Relaxed structures from a DFT study of the etch step (*Ge)SiI3 + I(g) → *Ge• + SiI4(g) (I• breaking the last Si-Ge back bond, from the Si side) on Ge(111), with one H on each top Ge atom

They can include metastable forms and reference structures, such as a clean host or a free molecule. Learned potentials proposed many of the starting structures, and made any amorphous part.

A slab (Ge54H17I3Si), relaxed in r2SCAN+rVV10 with the first 27 atoms held:
75
Lattice="11.9997 0 0 -5.9999 10.3921 0 0 0 25" pbc="T T F"
H 0 0 6
H 4 0 6
H 8 0 6
H -2 3.464 6
H 2 3.464 6
H 6 3.464 6
H -4 6.928 6
H 0 6.928 6
H 4 6.928 6
Ge 0 0 7.541
Ge 4 0 7.541
Ge 8 0 7.541
Ge -2 3.464 7.541
Ge 2 3.464 7.541
Ge 6 3.464 7.541
Ge -4 6.928 7.541
Ge 0 6.928 7.541
Ge 4 6.928 7.541
Ge 0 2.309 8.358
Ge 4 2.309 8.358
Ge 8 2.309 8.358
Ge -2 5.773 8.358
Ge 2 5.773 8.358
Ge 6 5.773 8.358
Ge -4 9.237 8.358
Ge 0 9.237 8.358
Ge 4 9.237 8.358
Ge -0.004 2.311 10.792
Ge 4.002 2.321 10.786
Ge 8.007 2.311 10.792
Ge -1.998 5.765 10.792
Ge 2.002 5.772 10.804
Ge 6.002 5.772 10.804
Ge -4.009 9.23 10.786
Ge 0.013 9.229 10.786
Ge 4.002 9.235 10.804
Ge 2.006 1.151 11.565
Ge 6 1.151 11.565
Ge 10.003 1.152 11.625
Ge 0.004 4.617 11.624
Ge 4.003 4.626 11.642
Ge 8.003 4.617 11.625
Ge -1.996 8.084 11.566
Ge 2.012 8.076 11.642
Ge 5.996 8.076 11.642
Ge 2.013 1.146 13.981
Ge 5.994 1.146 13.981
Ge -1.996 8.091 13.982
Ge 10.004 1.15 14.07
Ge 0.006 4.616 14.07
Ge 4.005 4.603 14.105
Ge 8.005 4.615 14.07
Ge 1.993 8.086 14.104
Ge 6.016 8.085 14.105
Ge 0.035 0.023 14.827
Ge 7.976 0.024 14.825
Ge 1.997 3.422 14.826
Ge 6.016 3.421 14.826
Ge -1.993 3.459 14.847
Ge -3.955 6.934 14.826
Ge -0.033 6.936 14.826
Ge -1.995 10.389 14.783
Ge 4.005 6.925 14.915
H -1.993 10.388 16.324
H 0.133 0.09 16.357
H 7.882 0.09 16.356
H 1.989 3.302 16.357
H 6.028 3.301 16.357
H -1.991 3.458 16.39
H -3.845 6.983 16.357
H -0.138 6.984 16.357
Si 4.008 6.924 17.333
I 2.036 5.786 18.273
I 5.979 5.785 18.272
I 4.01 9.2 18.274

A slab (Ge54H17I3Si), relaxed in r2SCAN+rVV10 with the first 27 atoms held:
75
Lattice="11.9997 0 0 -5.9999 10.3921 0 0 0 25" pbc="T T F"
H 0 0 6
H 4 0 6
H 8 0 6
H -2 3.464 6
H 2 3.464 6
H 6 3.464 6
H -4 6.928 6
H 0 6.928 6
H 4 6.928 6
Ge 0 0 7.541
Ge 4 0 7.541
Ge 8 0 7.541
Ge -2 3.464 7.541
Ge 2 3.464 7.541
Ge 6 3.464 7.541
Ge -4 6.928 7.541
Ge 0 6.928 7.541
Ge 4 6.928 7.541
Ge 0 2.309 8.358
Ge 4 2.309 8.358
Ge 8 2.309 8.358
Ge -2 5.773 8.358
Ge 2 5.773 8.358
Ge 6 5.773 8.358
Ge -4 9.237 8.358
Ge 0 9.237 8.358
Ge 4 9.237 8.358
Ge 0.004 2.307 10.784
Ge 4.002 2.319 10.795
Ge 8 2.307 10.785
Ge -1.998 5.774 10.784
Ge 2.008 5.775 10.802
Ge 5.997 5.775 10.803
Ge -4.007 9.231 10.795
Ge 0.012 9.23 10.795
Ge 4.002 9.229 10.803
Ge 2.007 1.151 11.59
Ge 6 1.151 11.589
Ge 10.003 1.154 11.589
Ge 0.003 4.616 11.589
Ge 8.005 4.616 11.59
Ge -1.996 8.085 11.589
Ge 4.004 4.625 11.653
Ge 2.011 8.076 11.653
Ge 5.996 8.076 11.653
Ge 6.001 1.149 14.017
Ge 2.008 1.15 14.018
Ge 10.005 1.158 14.017
Ge 0 4.613 14.016
Ge 8.012 4.611 14.017
Ge -1.995 8.084 14.018
Ge 4.006 4.605 14.121
Ge 1.997 8.084 14.122
Ge 6.015 8.084 14.121
Ge 0.006 0.031 14.826
Ge 8.006 0.031 14.826
Ge 1.976 3.444 14.825
Ge 6.038 3.442 14.826
Ge -1.992 3.46 14.809
Ge -3.962 6.906 14.826
Ge -0.024 6.907 14.826
Ge -1.994 10.389 14.812
Ge 4.007 6.924 14.943
H -1.99 3.459 16.35
H 0.007 0.129 16.359
H 8.008 0.129 16.359
H 1.891 3.394 16.358
H 6.127 3.39 16.359
H -3.874 6.854 16.359
H -0.108 6.854 16.358
H -1.991 10.387 16.355
Si 4.012 6.924 17.385
I 4.012 4.654 18.345
I 2.045 8.056 18.344
I 5.976 8.06 18.346

A slab (Ge54H17I3Si), relaxed in r2SCAN+rVV10 with the first 27 atoms held:
75
Lattice="11.9997 0 0 -5.9999 10.3921 0 0 0 30" pbc="T T F"
H 0 0 6
H 4 0 6
H 8 0 6
H -2 3.464 6
H 2 3.464 6
H 6 3.464 6
H -4 6.928 6
H 0 6.928 6
H 4 6.928 6
Ge 0 0 7.541
Ge 4 0 7.541
Ge 8 0 7.541
Ge -2 3.464 7.541
Ge 2 3.464 7.541
Ge 6 3.464 7.541
Ge -4 6.928 7.541
Ge 0 6.928 7.541
Ge 4 6.928 7.541
Ge 0 2.309 8.358
Ge 4 2.309 8.358
Ge 8 2.309 8.358
Ge -2 5.773 8.358
Ge 2 5.773 8.358
Ge 6 5.773 8.358
Ge -4 9.237 8.358
Ge 0 9.237 8.358
Ge 4 9.237 8.358
Ge -0.003 2.311 10.792
Ge 4.002 2.321 10.787
Ge 8.007 2.311 10.792
Ge -1.998 5.765 10.792
Ge 2.002 5.772 10.804
Ge 6.002 5.772 10.804
Ge -4.008 9.23 10.786
Ge 0.014 9.23 10.786
Ge 4.002 9.236 10.804
Ge 2.007 1.152 11.566
Ge 6 1.151 11.566
Ge 10.003 1.152 11.624
Ge 0.004 4.617 11.624
Ge 4.003 4.626 11.641
Ge 8.003 4.617 11.625
Ge -1.996 8.084 11.565
Ge 2.012 8.076 11.641
Ge 5.996 8.075 11.642
Ge 2.014 1.146 13.982
Ge 5.995 1.146 13.982
Ge -1.995 8.092 13.982
Ge 10.005 1.15 14.07
Ge 0.006 4.616 14.069
Ge 4.006 4.603 14.104
Ge 8.006 4.615 14.07
Ge 1.993 8.086 14.104
Ge 6.017 8.086 14.105
Ge 0.035 0.023 14.827
Ge 7.977 0.024 14.825
Ge 1.998 3.422 14.826
Ge 6.017 3.421 14.826
Ge -1.992 3.459 14.848
Ge -3.955 6.934 14.827
Ge -0.033 6.936 14.826
Ge -1.994 10.389 14.784
Ge 4.005 6.925 14.912
H -1.992 10.387 16.325
H 0.133 0.09 16.358
H 7.883 0.09 16.357
H 1.989 3.303 16.357
H 6.03 3.302 16.357
H -1.989 3.459 16.39
H -3.844 6.982 16.357
H -0.138 6.984 16.356
Si 4.009 6.925 17.33
I 2.037 5.788 18.27
I 5.981 5.785 18.268
I 4.009 9.201 18.269

A slab (Ge54H17I4Si, net moment 1 μB), relaxed in r2SCAN+rVV10 with the first 27 atoms held:
76
Lattice="11.9997 0 0 -5.9999 10.3921 0 0 0 30" pbc="T T F"
H 0 0 6
H 4 0 6
H 8 0 6
H -2 3.464 6
H 2 3.464 6
H 6 3.464 6
H -4 6.928 6
H 0 6.928 6
H 4 6.928 6
Ge 0 0 7.541
Ge 4 0 7.541
Ge 8 0 7.541
Ge -2 3.464 7.541
Ge 2 3.464 7.541
Ge 6 3.464 7.541
Ge -4 6.928 7.541
Ge 0 6.928 7.541
Ge 4 6.928 7.541
Ge 0 2.309 8.358
Ge 4 2.309 8.358
Ge 8 2.309 8.358
Ge -2 5.773 8.358
Ge 2 5.773 8.358
Ge 6 5.773 8.358
Ge -4 9.237 8.358
Ge 0 9.237 8.358
Ge 4 9.237 8.358
Ge -0.001 2.309 10.794
Ge 4.002 2.321 10.787
Ge 8.004 2.309 10.794
Ge -1.998 5.769 10.793
Ge 2.01 5.776 10.803
Ge 5.992 5.777 10.803
Ge -4.01 9.229 10.787
Ge 0.014 9.229 10.787
Ge 4.002 9.227 10.804
Ge 2.009 1.148 11.568
Ge 5.999 1.148 11.568
Ge 10.003 1.148 11.614
Ge 0.008 4.618 11.611
Ge 7.999 4.618 11.612
Ge -1.996 8.086 11.568
Ge 2.011 8.075 11.649
Ge 5.997 8.076 11.649
Ge 4.004 4.623 11.65
Ge 2.016 1.145 13.983
Ge 5.994 1.145 13.984
Ge -1.995 8.091 13.984
Ge 10.005 1.124 14.066
Ge 0.027 4.628 14.062
Ge 4.005 4.609 14.114
Ge 7.983 4.628 14.063
Ge 1.998 8.081 14.112
Ge 6.011 8.08 14.112
Ge -1.993 3.459 14.738
Ge 0.042 0.018 14.832
Ge 7.97 0.019 14.832
Ge 2.002 3.418 14.833
Ge 6.012 3.417 14.834
Ge -3.953 6.939 14.834
Ge -0.034 6.94 14.834
Ge -1.994 10.387 14.787
Ge 4.006 6.925 14.941
H -1.991 10.386 16.327
H 0.129 0.092 16.361
H 7.889 0.093 16.362
H 1.977 3.304 16.362
H 6.041 3.303 16.363
H -3.841 6.971 16.363
H -0.142 6.971 16.363
H -1.995 3.524 16.456
Si 4.01 6.921 17.358
I 2.023 5.78 18.25
I 5.997 5.78 18.249
I -1.987 3.813 18.343
I 4.01 9.208 18.266

A slab (Ge54H17I4Si, net moment 1 μB), relaxed in r2SCAN+rVV10 with the first 27 atoms held:
76
Lattice="11.9997 0 0 -5.9999 10.3921 0 0 0 30" pbc="T T F"
H 0 0 6
H 4 0 6
H 8 0 6
H -2 3.464 6
H 2 3.464 6
H 6 3.464 6
H -4 6.928 6
H 0 6.928 6
H 4 6.928 6
Ge 0 0 7.541
Ge 4 0 7.541
Ge 8 0 7.541
Ge -2 3.464 7.541
Ge 2 3.464 7.541
Ge 6 3.464 7.541
Ge -4 6.928 7.541
Ge 0 6.928 7.541
Ge 4 6.928 7.541
Ge 0 2.309 8.358
Ge 4 2.309 8.358
Ge 8 2.309 8.358
Ge -2 5.773 8.358
Ge 2 5.773 8.358
Ge 6 5.773 8.358
Ge -4 9.237 8.358
Ge 0 9.237 8.358
Ge 4 9.237 8.358
Ge -0.004 2.311 10.793
Ge 4.002 2.32 10.786
Ge 8.008 2.311 10.793
Ge -1.997 5.766 10.793
Ge 2.001 5.772 10.804
Ge 6.002 5.772 10.804
Ge -4.008 9.23 10.787
Ge 0.012 9.23 10.787
Ge 4.002 9.236 10.804
Ge 2.006 1.151 11.567
Ge 6 1.151 11.569
Ge 10.003 1.152 11.626
Ge 0.004 4.616 11.626
Ge 4.003 4.626 11.64
Ge 8.003 4.617 11.623
Ge -1.997 8.084 11.569
Ge 2.011 8.076 11.641
Ge 5.995 8.076 11.64
Ge 2.014 1.146 13.982
Ge 5.994 1.144 13.986
Ge -1.995 8.093 13.986
Ge 10.005 1.15 14.071
Ge 0.006 4.616 14.071
Ge 4.003 4.601 14.102
Ge 8.007 4.615 14.067
Ge 1.99 8.088 14.103
Ge 6.016 8.088 14.102
Ge 0.035 0.024 14.828
Ge 7.978 0.024 14.83
Ge 1.996 3.421 14.828
Ge 6.017 3.424 14.824
Ge -3.957 6.933 14.824
Ge -0.032 6.935 14.83
Ge -1.996 10.389 14.79
Ge -1.993 3.459 14.85
Ge 4.006 6.924 14.906
H -1.995 10.389 16.33
H 0.135 0.089 16.358
H 7.885 0.087 16.36
H 1.991 3.302 16.358
H 6.03 3.313 16.356
H -1.994 3.46 16.393
H -3.855 6.977 16.357
H -0.133 6.983 16.361
Si 3.976 6.941 17.323
I 5.99 5.779 18.24
I 2.048 5.774 18.276
I 4.024 9.195 18.276
I 5.235 6.225 21.37

A slab (Ge54H17, net moment 1 μB), relaxed in r2SCAN+rVV10 with the first 27 atoms held:
71
Lattice="11.9997 0 0 -5.9999 10.3921 0 0 0 30" pbc="T T F"
H 0 0 6
H 4 0 6
H 8 0 6
H -2 3.464 6
H 2 3.464 6
H 6 3.464 6
H -4 6.928 6
H 0 6.928 6
H 4 6.928 6
Ge 0 0 7.541
Ge 4 0 7.541
Ge 8 0 7.541
Ge -2 3.464 7.541
Ge 2 3.464 7.541
Ge 6 3.464 7.541
Ge -4 6.928 7.541
Ge 0 6.928 7.541
Ge 4 6.928 7.541
Ge 0 2.309 8.358
Ge 4 2.309 8.358
Ge 8 2.309 8.358
Ge -2 5.773 8.358
Ge 2 5.773 8.358
Ge 6 5.773 8.358
Ge -4 9.237 8.358
Ge 0 9.237 8.358
Ge 4 9.237 8.358
Ge 0.002 2.308 10.794
Ge 4.002 2.305 10.793
Ge 8.003 2.308 10.794
Ge -1.998 5.771 10.794
Ge 2.002 5.772 10.797
Ge 6.002 5.772 10.797
Ge -3.996 9.237 10.793
Ge 0 9.237 10.793
Ge 4.002 9.236 10.797
Ge 2.004 1.152 11.61
Ge 6.004 1.152 11.61
Ge 10.004 1.153 11.612
Ge 0.003 4.616 11.612
Ge 4.004 4.617 11.612
Ge 8.004 4.616 11.612
Ge -1.996 8.08 11.61
Ge 2.004 8.08 11.612
Ge 6.003 8.08 11.612
Ge 2.005 1.151 14.048
Ge 6.005 1.151 14.048
Ge -1.995 8.079 14.048
Ge 10.005 1.151 14.052
Ge 0.006 4.615 14.052
Ge 4.005 4.622 14.064
Ge 8.005 4.615 14.052
Ge 2.01 8.077 14.065
Ge 5.999 8.076 14.064
Ge -1.993 3.46 14.832
Ge 2.006 3.458 14.833
Ge 6.007 3.458 14.833
Ge -3.991 6.924 14.833
Ge 0.004 6.924 14.833
Ge -5.991 10.389 14.833
Ge -1.993 10.388 14.829
Ge 2.005 10.39 14.833
Ge 4.006 6.924 14.867
H 0.015 0.005 16.375
H 8.003 0.005 16.375
H 2.003 3.448 16.375
H 6.015 3.448 16.374
H -1.991 3.458 16.374
H -3.979 6.923 16.374
H -0.003 6.922 16.375
H -1.991 10.386 16.371

A slab (Ge54H17), relaxed in r2SCAN+rVV10 with the first 27 atoms held:
71
Lattice="11.9997 0 0 -5.9999 10.3921 0 0 0 30" pbc="T T F"
H 0 0 6
H 4 0 6
H 8 0 6
H -2 3.464 6
H 2 3.464 6
H 6 3.464 6
H -4 6.928 6
H 0 6.928 6
H 4 6.928 6
Ge 0 0 7.541
Ge 4 0 7.541
Ge 8 0 7.541
Ge -2 3.464 7.541
Ge 2 3.464 7.541
Ge 6 3.464 7.541
Ge -4 6.928 7.541
Ge 0 6.928 7.541
Ge 4 6.928 7.541
Ge 0 2.309 8.358
Ge 4 2.309 8.358
Ge 8 2.309 8.358
Ge -2 5.773 8.358
Ge 2 5.773 8.358
Ge 6 5.773 8.358
Ge -4 9.237 8.358
Ge 0 9.237 8.358
Ge 4 9.237 8.358
Ge 0.009 2.305 10.79
Ge 4.01 2.32 10.794
Ge 8.008 2.303 10.79
Ge -1.992 5.766 10.791
Ge 2.019 5.776 10.791
Ge 6.004 5.772 10.792
Ge -4.003 9.225 10.791
Ge 0.026 9.222 10.794
Ge 4.01 9.221 10.792
Ge 9.999 1.149 11.621
Ge 2.003 1.154 11.617
Ge 5.995 1.151 11.613
Ge 0.006 4.623 11.621
Ge 7.994 4.62 11.625
Ge -1.999 8.087 11.613
Ge 3.998 4.632 11.66
Ge 2.01 8.078 11.666
Ge 5.992 8.078 11.661
Ge 2.008 1.15 14.047
Ge 6.022 1.151 14.044
Ge -1.986 8.063 14.044
Ge 10.012 1.135 14.057
Ge 0.025 4.617 14.057
Ge 8.005 4.616 14.061
Ge 4.017 4.758 14.102
Ge 2.146 7.999 14.107
Ge 5.889 7.998 14.101
Ge -1.993 3.46 14.829
Ge 2.038 3.478 14.825
Ge 5.971 3.475 14.821
Ge 0.037 6.949 14.823
Ge 7.975 6.947 14.823
Ge -1.993 10.386 14.819
Ge 1.999 10.351 14.821
Ge 6.006 10.351 14.823
Ge 4.001 6.928 15.38
H 0.007 0.01 16.364
H 7.993 0.019 16.363
H 6.016 3.449 16.362
H -1.989 3.46 16.37
H 1.991 3.452 16.367
H -3.977 6.924 16.365
H -0.014 6.922 16.364
H -1.991 10.385 16.36
